First-principles data

formula, symmetry, case, method, result
tetragonal MgZn2Al2, I4/mmm, "Ni substitutional on Zn (Ni(Zn)), 1 of 10 replaced", LDA, density of electronic states g(E) within roughly 0.4 eV on either side of the Fermi level 0.357 states/eV per atom
hexagonal Rh3Co, P6_3/mmc, "neutral Rh-site vacancy (V(Rh)), 24-atom supercell", PBEsol, density of electronic states g(E) within roughly 0.4 eV on either side of the Fermi level 1.445 states/eV per atom; spin polarisation near the Fermi level 3.97 %; total magnetization of the cell 18.3 μB; largest on-site spin moment 1.946 μB
tetragonal Zr4NbN4, I4/m, -, LDA, density of electronic states g(E) within roughly 0.4 eV on either side of the Fermi level 0.362 states/eV per atom
Hf3Sb, P1, "Bi substituting for Sb, 1 in 8", optB88-vdW, density of electronic states g(E) within roughly 0.4 eV on either side of the Fermi level 0.657 states/eV per atom
cubic Ru4Cu3O12, Im-3, "Sn substitutional on Ru (Sn(Ru)), dopant: Sn, 12.5%", PBEsol, density of electronic states g(E) within roughly 0.4 eV on either side of the Fermi level 0.654 states/eV per atom
cubic PdZn7, Fm-3m, -, r²SCAN, density of electronic states g(E) within roughly 0.4 eV on either side of the Fermi level 0.235 states/eV per atom
hexagonal Sc2CS, P6_3/mmc, -, r2SCAN+SOC, density of electronic states g(E) within roughly 0.4 eV on either side of the Fermi level 0.049 states/eV per atom
rhombohedral Hf3Pd4, R-3, -, HSE06, density of electronic states g(E) within roughly 0.4 eV on either side of the Fermi level 0.440 states/eV per atom
rhombohedral Sc4Pd2CuGa, R-3m, "neutral Cu antisite on the Ga site (Cu(Ga)), 32-atom supercell", r2SCAN+SOC, density of electronic states g(E) within roughly 0.4 eV on either side of the Fermi level 0.616 states/eV per atom
TaB, Cmcm, "Cl substituting for B, 7.14% Cl", PBEsol, density of electronic states g(E) within roughly 0.4 eV on either side of the Fermi level 0.294 states/eV per atom
tetragonal ZrTi3Mn2, P4/mmm, "vanadium substitutional on Mn, 1 of 8 replaced", PBEsol, density of electronic states g(E) within roughly 0.4 eV on either side of the Fermi level 1.209 states/eV per atom; spin polarisation near the Fermi level -1.79 %; total magnetization of the cell 2.075 μB; largest on-site spin moment 1.278 μB
monoclinic CoCu2In3, C2/m, -, r²SCAN, density of electronic states g(E) within roughly 0.4 eV on either side of the Fermi level 0.383 states/eV per atom
TiAl3-type Pd3In, I4/mmm, "Ni substituting for Pd (site 1 of 2), 1 in 24", r2SCAN+rVV10, density of electronic states g(E) within roughly 0.4 eV on either side of the Fermi level 0.536 states/eV per atom
tetragonal CrFe2AlC, P4/mmm, "Co substitutional on Fe (Co(Fe)), 1 of 12 replaced", HSE12, density of electronic states g(E) within roughly 0.4 eV on either side of the Fermi level 0.225 states/eV per atom; spin polarisation near the Fermi level -6.73 %; total magnetization of the cell 42.03 μB; largest on-site spin moment 2.846 μB
tetragonal AgIn2Ga9, P4/mmm, "neutral In-site vacancy (V(In)), 24-atom supercell", r2SCAN+D3(BJ)-ATM, density of electronic states g(E) within roughly 0.4 eV on either side of the Fermi level 0.377 states/eV per atom
ZrTi2N3, P-3m1, "P substituting for N (site 2 of 4), 1 in 24", AM05, density of electronic states g(E) within roughly 0.4 eV on either side of the Fermi level 0.385 states/eV per atom
NbWMo2Si8, I4/mmm, "neutral Si vacancy (next to 4 Mo, 1 Nb and 5 Si), 24-atom cell", mBEEF, density of electronic states g(E) within roughly 0.4 eV on either side of the Fermi level 0.354 states/eV per atom
V2PdCu, P4/mmm, -, AM05, density of electronic states g(E) within roughly 0.4 eV on either side of the Fermi level 1.033 states/eV per atom
orthorhombic Mo2Co3Si4, Imm2, -, BEEF-vdW, density of electronic states g(E) within roughly 0.4 eV on either side of the Fermi level 0.699 states/eV per atom
ScPd5In4, P4/mmm, "neutral Pd vacancy (site 1 of 3), 40-atom cell", r²SCAN, density of electronic states g(E) within roughly 0.4 eV on either side of the Fermi level 0.370 states/eV per atom
cubic Hf2Pd, Fd-3m, -, SOGGA, density of electronic states g(E) within roughly 0.4 eV on either side of the Fermi level 1.052 states/eV per atom
VRh3, Pm-3m, -, HSE06, density of electronic states g(E) within roughly 0.4 eV on either side of the Fermi level 0.424 states/eV per atom
tetragonal HfRh2Ga, P4/mmm, -, r²SCAN, density of electronic states g(E) within roughly 0.4 eV on either side of the Fermi level 0.443 states/eV per atom
tetragonal CaNiRuGe2, I-4m2, -, WC, density of electronic states g(E) within roughly 0.4 eV on either side of the Fermi level 0.449 states/eV per atom